Formula  Theory  Result
O adsorbed on monolayer Rh on Ir(111) after exposure to 10 L of O2 at 450 K  the mean of r²SCAN and BEEF-vdW  chemisorption energy of the last oxygen atoms added -1.51 eV; average E_ads of O -1.79 eV
Ru(11-23) GB with C_i at site 1 and C_i at site 2  r²SCAN  grain boundary excess volume 0.558 Å; resistance-area product 0.675 fΩ m²
Al for Si in the film (site 1, with 2 Mo and 2 Si as neighbours) at a contact of amorphous Mo0.33Si0.67 on Si, sample 3  r²SCAN  volume change on adding the dopant -1.38 Å3; residual energy following removal of the dopant impurity 0.040 eV; absolute residual volume change after dopant removal 1.4 Å3
indium impurity occupying silicon site 1 in plane 4, surrounded by 4 Si, at an amorphous Ti0.33Si0.67 contact on silicon (sample 2)  r²SCAN  volume change on adding the dopant 4.65 Å3; residual energy following removal of the dopant impurity 0.00014 eV; absolute residual volume change after dopant removal 0.47 Å3
substitutional B on Ge site 2 of plane 2, with 2 Ge and 2 Si nearest neighbors, in sample 1 of an amorphous Ti0.62(Si,Ge)0.38 contact to Si0.5Ge0.5  r²SCAN (VASP, unrelaxed, k points: 4)  energy change on segregation from the bulk -0.08 eV; shift in the Schottky barrier for electrons 0.249 eV
Σ19(331) GB of Rh with B_i (site 1) + Si_Rh (tight site)  LDA (CP2K, on a learned potential's structure)  resistance-area product 0.866 fΩ m²
Mo Σ5(310) grain boundary with substitutional S at the loose site in a 3-fold supercell  PET-MAD (a learned potential)  grain boundary segregation energy per defect -1.34 eV; grain boundary energy per unit area 1.19 J/m²; grain boundary excess volume 0.487 Å
substitutional P on Si site 3 (2 Ti, 1 Ge and 2 Si neighbors) in plane 1 of the amorphous Ti0.62(Si,Ge)0.38/Si0.5Ge0.5 interface (sample 1)  HSE06 with spin–orbit coupling  energy change on segregation from the bulk -1.39 eV; shift in the Schottky barrier for electrons -0.205 eV
substitutional P on Si site 4 (1 Ni and 4 Si neighbors) in layer 1 of the a-Ni0.50Si0.50/Si interface (sample 3)  HSE06 with spin–orbit coupling  energy change on segregation from the bulk -0.87 eV; shift in the Schottky barrier for electrons -0.402 eV
In_Ge at film site 15 of the a-Ti0.50(Si,Ge)0.50/Si0.5Ge0.5 contact (wide sample 4, neighbors: 5 Ti, 2 Ge, 2 Si)  HSE06 with spin–orbit coupling  energy change on segregation from the bulk -0.7 eV; shift in the Schottky barrier for electrons 0.013 eV
S-segregated Σ13(134) rhodium grain boundary (interstitial position 3)  r²SCAN (our DFT code, on a learned potential's structure, mesh ang: 11.9)  grain boundary segregation energy per defect -2.71 eV
(10-14) Ru GB with S solute in interstitial void 1  LDA (Quantum ESPRESSO, on a learned potential's structure)  grain boundary segregation energy per defect -2.71 eV; grain boundary energy per unit area 0.45 J/m²
amorphous Ti0.50Si0.50 contact on Si (sample 6) with As in place of the Si atom at site 1 in the film (adjacent to 2 Ti and 4 Si)  r²SCAN (our DFT code, on VASP's structure, cutoff ev: 600)  energy change on segregation from the bulk -0.51 eV; shift in the Schottky barrier for electrons -0.130 eV
B hopping along Si⁰-Si²⁺-O at a Si(001)/SiO2 interface, model B (entry 12: Si-Si 2.34 Å, Si-O-Si 138°)  HSE  defect formation energy relative to the atom in c-Si 2.40 eV
insertion of SiHCl into the H3Ge–OH bond  MP2 (PySCF, basis: jun-cc-pV(Q+d)Z)  ΔrE -297.83 kJ mol⁻¹
arsenic impurity occupying silicon site 1 in plane 4, surrounded by 4 Si, at an amorphous Mo0.33Si0.67 contact on silicon (sample 1)  r²SCAN (our DFT code, on VASP's structure, cells: 2)  energy change on segregation from the bulk -0.52 eV; shift in the Schottky barrier for electrons -0.648 eV
reaction between F3Si-OSiF3 and HF  MP2 (PySCF, basis: jun-cc-pV(Q+d)Z)  energy change of the reaction -0.150 eV
(110) twist grain boundary (Σ = 3) of Mo with O inserted interstitially in cavity 1  r²SCAN (our DFT code, on a learned potential's structure, grain ang: 14, mesh ang: 32, relaxed ang: 10)  grain boundary segregation energy per defect -1.53 eV
(10-15) GB in Ru with interstitial C at site 3 and O substituting for Ru at the compressed site  r²SCAN  grain boundary segregation energy per defect -1.54 eV; grain boundary excess volume 0.630 Å
F hopping along Si³⁺-O-Si³⁺ at a Si(111)/SiO2 interface, model C (across 22: Si-O-Si 136°) at -2.4% strain with charge -1  PET-MAD (a learned potential)  E_f (relative to the atom in c-Si and the same-charge host) -1.50 eV
Σ5(210) grain boundary in Cu with C at interstitial site 2 (2-fold supercell)  r²SCAN (our DFT code, on a learned potential's structure, coarse mesh)  grain boundary segregation energy per defect -0.94 eV; grain boundary energy per unit area 0.46 J/m²
Σ3(111) grain boundary in cobalt with carbon segregated to interstitial site 1, in a 4-fold cell  LDA (VASP, mesh ang: 32)  grain boundary segregation energy per defect 0.16 eV; grain boundary energy per unit area 0.0400 J/m²
aluminum impurity occupying silicon site 1 in plane 4, surrounded by 4 Si, at an amorphous Ti0.50Si0.50 contact on silicon (sample 14)  r²SCAN  volume change on adding the dopant -0.632 Å3; residual energy following removal of the dopant impurity 0.00055 eV; absolute residual volume change after dopant removal 0.34 Å3
Si0.5Ge0.5/amorphous Ti0.33(Si,Ge)0.67 interface (sample 4) with Se in place of Si at site 1 of layer 4 (neighboring atoms: 1 Ge and 3 Si)  r²SCAN (VASP, relaxed, k points: 4)  energy change on segregation from the bulk -0.36 eV; shift in the Schottky barrier for electrons -0.443 eV; volume change on adding the dopant 6.99 Å3